{"compound": "scandium cobalt carbide (ScCo2C)", "space_group": "P6_222, hexagonal", "system": "uniaxial [1-100] strain of -1.2%", "method": "r²SCAN", "mean lateral strain ε_lat [%]": 0.392}
{"compound": "InAlPAs", "space_group": "P3m1, trigonal", "system": "uniaxial [1-100] strain of +1.5%", "method": "r²SCAN", "calculated band gap Eg [eV]": 1.3}
{"compound": "HfTaW2Ge2", "space_group": "P4mm", "method": "r²SCAN", "mean atomic volume [Å³/atom]": 17}
{"compound": "Li2CdGeSe2Te2", "space_group": "Fmm2", "method": "HSE06", "calculated minimum vertical band gap [eV]": 1.432}
{"compound": "Zr4N4BrClI2", "space_group": "Ama2", "method": "r²SCAN+D3(BJ)", "harmonic average of the effective mass of holes over crystal directions [mₑ]": 0.481, "ΔE vs. Fmm2 order [meV per atom]": -2.370}
{"compound": "C6H14F2N2O10Sn2", "space_group": "P-1, triclinic", "system": "under 2 GPa pressure", "method": "rev-vdW-DF2", "remark": "doubtful", "electron effective mass m* [mₑ]": 2.95}
{"compound": "Sn4Ge3Si3", "space_group": "Imm2", "system": "-3% biaxial strain in the (001) plane", "method": "r²SCAN", "calculated band gap Eg [eV]": 0.0}
{"compound": "PdFeOTe", "space_group": "Pmmn", "system": "spins up-up-down-down", "method": "HSE06", "largest on-site spin moment [μB]": 3.723}